baddeleyite-type HfO$_{2}$, substitutional rhenium impurity at the hafnium site (Re$_{Hf}$), minimum-energy configuration at every charge state | DFT-r2SCAN (remark: not checked against measurements) | relaxation volume in charge state 0: 0.2 Å^3
4H-SiC, boron–oxygen defect pair (B$_{C}$–O$_{C}$), minimum-energy configuration at every charge state | DFT-HSE06 (remark: not checked against measurements) | charge-state -1 relaxation volume, Fermi level pinned to the valence band edge: 7.6 Å^3 | Ω$_{rel}$ for q = -1 with E$_{F}$ at the conduction-band minimum: 7.2 Å^3 | biaxial strain coefficient of the formation energy ((001) plane, tensile strain positive) in charge state -1, Fermi energy at the valence-band maximum: -118 meV/% | strain derivative of the defect formation energy for uniaxial stress along [100] (tensile strain positive), charge state -1, E$_{F}$ at the VBM, minimum over defect orientations: -128 meV/% | upper limit over orientations of the formation energy vs. tensile strain slope, uniaxial stress along [100], charge -1, Fermi energy at the valence band edge: 108 meV/%
diamond cubic Si, gallium–zinc defect pair (Ga$_{Si}$–Zn$_{Si}$), minimum-energy configuration at every charge state | DFT-r2SCAN | charge-state -1 relaxation volume, Fermi level pinned to the valence band edge: 6.4 Å^3 | Ω$_{rel}$ for q = -1 with E$_{F}$ at the conduction-band minimum: 9.3 Å^3 | biaxial strain coefficient of the formation energy ((001) plane, tensile strain positive) in charge state -1, Fermi energy at the valence-band maximum: -49 meV/% | strain derivative of the defect formation energy for uniaxial stress along [110] (tensile strain positive), charge state -1, E$_{F}$ at the VBM, minimum over defect orientations: -68 meV/% | upper limit over orientations of the formation energy vs. tensile strain slope, uniaxial stress along [110], charge -1, Fermi energy at the valence band edge: 22 meV/%